Calculated properties

1. ordered Cd0.5Zn0.5O (#33), Zn_i: r2SCAN with HSE06 band edges (remark: further charges may be stable) trap level Et − Ev (+1/+2) 1.53 eV, trap depth Ec − Et (+1/+2) 0.07 eV, trap level Et − Ev (0/+1) 1.58 eV, trap depth Ec − Et (0/+1) 0.02 eV
2. CdGaON (#29), H_i: r2SCAN with HSE06 band edges trap level Et − Ev (0/+1) 1.63 eV, trap depth Ec − Et (0/+1) 0.02 eV
3. Ag3Cu3P2S8 (#1), Ag_i: HSE trap level Et − Ev (-1/+1) 1.98 eV, trap depth Ec − Et (-1/+1) 0.35 eV
4. BaAg2SnSeS3 (#1), v_Sn: r2SCAN+rVV10 with HSE06 band edges (remark: further charges may be stable) trap level Et − Ev (-2/-1) 0.13 eV, trap depth Ec − Et (-2/-1) 1.08 eV